Computed values

Formula & Space group & Case & Functional & Remark & Result \\
\hline
CaWO4 & I41/a & V substituting for Ca, 1 in 8 & r2SCAN & doubtful & calculated maximum gap around the Fermi energy 2.590 eV \\
Na$_2$Ba$_2$UO$_2$S$_4$ & P-1 & point defect $\mathrm{Cd_{Na}}$, 16.7% Cd-doped & r2SCANh & doubtful & calculated maximum gap around the Fermi energy 1.073 eV \\
GeSi8C & Cm & Sn substituting for Si (site 5 of 8), 3.12% Sn & MS0 & - & calculated maximum gap around the Fermi energy 0.208 eV; calculated HOMO-LUMO energy gap ΔE$_{HL}$ 0.208 eV \\
BaLaNO & R3m & neutral point defect $\mathrm{Ba_{La}}$, 28-atom simulation cell & LDA & - & calculated maximum gap around the Fermi energy 0.921 eV; calculated HOMO-LUMO energy gap ΔE$_{HL}$ 0.000 eV \\